Computed values

rhombohedral Ba3Al3As5 [R-3c] by r2SCAN+rVV10 → B/G 1.97, longitudinal wave speed c_L 3.87 km/s, transverse sound velocity 2.13 km/s, Debye velocity 2.37 km/s, θ_D 230 K, minimum lattice thermal conductivity 0.48 W m⁻¹ K⁻¹
triclinic Rb2NaNpF6 [P-1] by DFT (r2SCAN) → B/G 3.75, longitudinal wave speed c_L 3.15 km/s, transverse sound velocity 1.40 km/s, Debye velocity 1.58 km/s, θ_D 178 K, minimum lattice thermal conductivity 0.47 W m⁻¹ K⁻¹
trigonal Ba6NiAg [P-31c] by DFT (r2SCAN) (remark: metallic, and in good metals electrons carry most of the heat) → B/G 1.89, longitudinal wave speed c_L 2.26 km/s, transverse sound velocity 1.26 km/s, Debye velocity 1.40 km/s, θ_D 112 K, minimum lattice thermal conductivity 0.19 W m⁻¹ K⁻¹
orthorhombic ZnV3O7 [Pnma] by r2SCAN+U → B/G 2.13, longitudinal wave speed c_L 5.67 km/s, transverse sound velocity 3.05 km/s, Debye velocity 3.40 km/s, θ_D 440 K, minimum lattice thermal conductivity 1.2 W m⁻¹ K⁻¹